r2SCAN + T-matrix and Boltzmann transport gives the Br_O defect in wurtzite zinc oxide (charge state +1, free-carrier scattering neglected, defect concentration 1 × 10²⁰ cm⁻³, directionally averaged) (remark: this method missed its lab check on dopants that give free carriers; the defect's scattering is probably a little low) a k_L (T = 300 K, boundary scattering length 20 nm) of 8.83 W/m·K, a k_L (T = 300 K, boundary scattering length 100 nm) of 15.1 W/m·K and a k_L (T = 300 K, boundary scattering length 1000 nm) of 22.3 W/m·K.